DFT results

Within r²SCAN+rVV10, GeInSn₂Te₄ (P2/m) is found to have an In-5s N(E_F) per eV per In atom of 0.63, an In-5p N(E_F) per eV per In atom of 0.087, a Sn-5s N(E_F) per eV per Sn atom of 0.071, a Sn-5p N(E_F) per eV per Sn atom of 0.28, a Ge-4s N(E_F) per eV per Ge atom of 0.029 and a Ge-4p N(E_F) per eV per Ge atom of 0.24. Within r²SCAN+U shifted to the HSE06 gap, O₅SiSrV (C2/c) is found to have a calculated onset–gap separation (E_onset − E_gap) of 0.24 eV, an absorption threshold for vertical transitions at α = 10 μm⁻¹ of 3.86 eV, an optical absorption coefficient for vertical transitions at a wavelength of 589 nm of 0.00 per μm and a η_max of an ideal 0.5 μm thick solar cell (direct transitions only) of 9.2 %. TiSbS3 (Pnma) was studied in r²SCAN+rVV10, where its mean Bader basin volume V_Bader of Ti equals 9.6 Å3, its mean Bader basin volume V_Bader of Sb equals 22.1 Å3 and its mean Bader basin volume V_Bader of S equals 24.8 Å3. C₂₀H₁₂CuN₂O₄ (C2/c) was studied in HSE06 hybrid DFT, where its largest absolute integrated magnetization in any Cu atomic sphere equals 0.71 Bohr magnetons. Within r²SCAN+U, NpBrCl2 (Cc) is found to have a depth of the opposite-spin VBM below the overall VBM of 1.95 eV and a CBM offset between the two spin channels of 0.77 eV. Within r²SCAN + SOC, AlIrTiZn (F-43m) is found to have a valence-band spin splitting of 0.00 meV and a spin-splitting energy ΔE (CB) of 0.00 meV. Within r2SCAN meta-GGA, Sc4MgRh2Zn (R-3m) is found to have a Re(ε) at 633 nm of 1.6 and an imaginary permittivity ε″ at 633 nm of 8.9. Within r2SCAN meta-GGA, Ba₅F₂Ga₆ (P-3c1) is found to have an electron DOS mass m_de of 2.3 m_0, a conduction-band effective DOS at 300 K of 8.9e+19 per cm³, a CB1–CB2 separation of 0.00 eV, a hole effective mass of 0.85 m_0, a hole DOS mass m_dh of 0.85 m_0 and an effective valence band density of states (300 K) of 2e+19 per cm³.